aqueous [ScCl2(H2O)5]⁺, pentagonal bipyramidal, singlet by ωB97M-V/SMD//B3LYP-D4 with no outer waters → Sc IAO atomic charge 1.23 e, mean q<sub>IAO</sub> per Cl ligand -0.55 e, mean IAO fragment charge per aquo ligand 0.17 e, q<sub>IAO</sub>(most positive H) 0.443 e